Calculated properties

r2SCAN gives a Sb dopant on an Al site (Sb_Al) in ordered Ga0.125Al0.875N in Cm (chemically ordered alloy, 4b site, 4 N neighbors, mean bond length 1.89 Å) a net atomic charge of Sb from Bader analysis, defect charge state +2 of 2.42 e, a net atomic charge of Sb from Bader analysis, defect charge state +1 of 1.89 e, a net atomic charge of Sb from Bader analysis, defect charge state 0 of 1.50 e, a net atomic charge of Sb from Bader analysis, defect charge state -1 of 0.96 e and a net atomic charge of Sb from Bader analysis, defect charge state -2 of 0.34 e.

r2SCAN+rVV10 gives a Sb dopant on a Te site (Sb_Te) in alpha-GeTe in R3m a net atomic charge of Sb from Bader analysis, defect charge state -1 of -0.24 e.